formula	system	method	remark	thermochemical threshold at 0 K [eV]
FeF$_2$(CO)$_3$⁺ + CO + 2e⁻ channel in electron ionization of gas-phase FeF$_2$(CO)$_4$	-	ωB97M-V//ωB97X-D3(BJ)	not checked against measurements; a ground state's spin is unsure	8.70
gas-phase dissociative ionization e⁻ + TaCl4(OSiMe3) → TaCl4⁺ + OSiMe3 + 2 e⁻	-	PBE0-D3(BJ)//ωB97X-D3(BJ)	not checked against measurements	11.96
dissociative ionization of gas-phase AlCl3(NH3) by electron impact to give AlCl2(NH3)⁺ + Cl + 2e⁻	-	ωB97M-V//ωB97X-D3(BJ)	not checked against measurements	11.45
electron-impact production of F⁺ from gaseous WF with neutral W and 2 free electrons in the final state	-	CCSD(T)//ωB97X-D3(BJ)	not checked against measurements; a ground state's spin is unsure	22.67
the gas-phase dissociative ionization e⁻ + CFClBr2 → CClBr2 + F⁺ + 2 e⁻	-	r²SCAN-D4//ωB97X-D3(BJ)	-	21.85
gas-phase ion-pair formation e⁻ + SiCl3(NHtBu) → SiCl3⁻ + NHtBu⁺ (rearranged) + e⁻	-	B2GP-PLYP-D3(BJ)//ωB97X-D3(BJ)	not checked against measurements	6.55
AlCl⁺ + H$_2$O + 2e⁻ channel in electron ionization of gas-phase AlCl(OH$_2$)	-	r²SCAN-D4//ωB97X-D3(BJ)	not checked against measurements	9.31
the gas-phase ion-pair formation e⁻ + ZnEt(OSiMe3) → ZnEt⁺ + OSiMe3⁻ + e⁻	-	ωB97M-V//ωB97X-D3(BJ)	not checked against measurements	8.62
dissociative electron attachment to gas-phase FeBr producing Fe⁻ and Br	-	CCSD(T)//ωB97X-D3(BJ)	not checked against measurements; includes a large, rough spin-orbit shift; a ground state's spin is unsure	2.90
electron-induced heterolytic cleavage Ga(O)H → GaO⁺ + H⁻ in the gas phase	-	CCSD(T)//ωB97X-D3(BJ)	not checked against measurements	12.40
formation of the loosely bound complex NBr⁻ and a free Br atom by DEA to NBr$_2$ in the gas phase	-	CCSD(T)//ωB97X-D3(BJ)	not checked against measurements	0.20
gas-phase dissociative ionization e⁻ + Hf(tBu)(OMe)3 → Hf(tBu)(OMe)2 + OCH3⁺ (rearranged) + 2 e⁻	-	B2GP-PLYP-D3(BJ)//ωB97X-D3(BJ)	not checked against measurements	12.65
electron-induced heterolytic cleavage GeH$_2$Cl$_2$ → GeHCl$_2$⁺ + H⁻ in the gas phase	-	PBE0-D3(BJ)//ωB97X-D3(BJ)	not checked against measurements	10.89
electron-impact ion-pair formation from gas-phase Cu(O$_2$CH)$_2$ yielding Cu(O$_2$CH)⁺ and O$_2$CH⁻	-	r²SCAN-D4//ωB97X-D3(BJ)	not checked against measurements	9.14
gas-phase dissociative ionization e⁻ + OtBu → Me2CO⁺ + CH3 + 2 e⁻	parent molecule: tert-butoxyl radical	CCSD(T)//ωB97X-D3(BJ)	not checked against measurements	9.74
gas-phase dissociative electron attachment e⁻ + SiCl2(OSiMe3) → SiCl(OSiMe3) + Cl⁻	-	ωB97M-V//ωB97X-D3(BJ)	not checked against measurements	-0.94
gas-phase dissociative ionization e⁻ + Ge(SMe)4 → Ge(SMe)3⁺ + SMe + 2 e⁻	-	ωB97M-V//ωB97X-D3(BJ)	not checked against measurements	9.36
gas-phase ion-pair formation e⁻ + WF5(NEt2) → WF4(NEt2)⁺ + F⁻ + e⁻	-	B2GP-PLYP-D3(BJ)//ωB97X-D3(BJ)	not checked against measurements	8.63
the gas-phase dissociative electron attachment e⁻ + CHFClBr → CHFCl + Br⁻	-	CCSD(T)//ωB97X-D3(BJ)	not checked against measurements	-0.53
AsF$_2$⁺ formation from gas-phase AsOF$_2$ (e⁻ + AsOF$_2$ → AsF$_2$⁺ + O + 2e⁻)	-	PBE0-D3(BJ)//ωB97X-D3(BJ)	not checked against measurements	12.51
ionizing collision of an electron with a free GaCl(NH$_2$)$_2$ molecule producing Ga(NH$_2$)$_2$ + Cl⁺ + 2e	-	PBE0-D3(BJ)//ωB97X-D3(BJ)	not checked against measurements	17.48
electron-induced dipolar dissociation of gaseous RhCl2Br into Cl⁻ and RhClBr⁺	-	ωB97M-V//ωB97X-D3(BJ)	not checked against measurements; a ground state's spin is unsure	8.40
gas-phase dissociative electron attachment e⁻ + WO2(OEt)2 → WO2(OEt)⁻ + OEt	-	B2GP-PLYP-D3(BJ)//ωB97X-D3(BJ)	not checked against measurements; a structure keeps a stray imaginary mode	2.79
SiO⁺ formation from gas-phase SiOCl (e⁻ + SiOCl → SiO⁺ + Cl + 2e⁻)	-	B2GP-PLYP-D3(BJ)//ωB97X-D3(BJ)	not checked against measurements	13.44